Calculated properties

Q: What does r2SCAN+rVV10 give for P42/nmc ZrO2 with Se replacing 3.12% of the anions (relaxed lattice, Zr32O62Se2 simulation cell) (remark: the tetragonal cell is distorted, and is tetragonal only on average; the cell is held, and may deform if free)?
A: The mean Z* of Zr is 5.38 e, the mean Z* of O is -2.72 e and the mean Z* of Se is -1.64 e.

Task: estimate the r2SCAN+rVV10 result for tetragonal (P42/nmc) ZrO2 with N on 3.12% of the anion sites and Cl on 3.12% of the anion sites (stress-free, Zr32O60N2Cl2 cell) (remark: the tetragonal cell is distorted, and is tetragonal only on average).
Answer: mean Z* of Zr 5.38 e, mean Z* of O -2.71 e, mean Z* of Cl -1.23 e and mean Z* of N -3.35 e